- the (30-34)[1-210] symmetric tilt grain boundary in hcp Ti: r2SCAN + Landauer transport (remark: this method missed its lab check) specific resistance for spin-up electrons 5.21 fΩ m², spin-down areal resistance 5.24 fΩ m²
- non-crystalline SiO$_2$ with 4.1 surface OH groups per square nanometer, reaction O-[C3H9Si]* + MoO2Br2 → O-MoO2Br* + [C3H9Si]Br at a full inhibitor layer of (dimethylamino)trimethylsilane (bound by SiMe3(NMe2) + H* → SiC3H9* + C2H7N; 2.8 per nm²), less one molecule per cell,, 1.45 nm² cell, gas at 10 Pa: transition-state theory on optB88-vdW//r2SCAN+rVV10 (remark: not checked against measurements; one patch of a glass that a learned potential made; the slab has a lower form; with estimated vibrations) log10 of the forward rate constant from the adsorbed state (s⁻¹) at 400 °C 0.5
- As substituting for one Ru atom at a depth of 3.0 Å in Ru(10-10): rev-vdW-DF2 (remark: this method missed its lab check on pure metals) E$_{form}$(As_Ru) with respect to AsH$_3$(g) − 3/2 H$_2$(g) and solid Ru 0.31 eV, segregation energy relative to the equivalent site 4.6 Å below the surface (negative if this site is favored) 0.22 eV
- 4H-SiC, V$_{C}$ defect, on the quasi-cubic site of C, net spin 1 μB at charge +1 and 0 μB at charge 0, in a metastable form at charge 0: DD-r2SCAN (+1/0) defect level above the top of the valence band 1.99 eV, (+1/0) defect level below the bottom of the conduction band 1.51 eV
- the gas-phase dissociative electron attachment e⁻ + SiMe2(iPr) → SiMe(iPr) + CH3⁻: ωB97M-V//ωB97X-D3(BJ) (remark: not checked against measurements) thermochemical threshold at 0 K 2.55 eV
- the gas-phase protolysis Ga(CH3)3 + HI → Ga(CH3)2I + CH4: ωB97M-V//ωB97X-D3(BJ) quantum tunnelling correction factor at 100 °C from the Eckart model for the highest transition state 1.4, quantum tunnelling correction factor at 200 °C from the Eckart model for the highest transition state 1.2, quantum tunnelling correction factor at 300 °C from the Eckart model for the highest transition state 1.1, quantum tunnelling correction factor at 400 °C from the Eckart model for the highest transition state 1.1
- clean HfN(100) surface, recoil ejection of N from the surface, kick along the outward normal to the N atom, which has 5 N-Hf bonds to the surface and is outermost, 0.82 nm² cell at 0 K: PBEsol on r2SCAN geometries (remark: not checked against measurements) frozen-geometry removal energy E$_{rem}$ of neutral N 9.17 eV
- Al$_2$Ca (#227), C substituting for Al in an off-center position: RPBE (remark: not checked against measurements) relative formation energy of C (most stable site = 0) under extreme Al-rich conditions, at which a native defect forms at no energy cost 1.67 eV, relative formation energy of C (most stable site = 0) under extreme Ca-rich conditions, at which a native defect forms at no energy cost 0.69 eV, ΔE$_f$ relative to the most stable C site (midpoint chemical potentials) 1.18 eV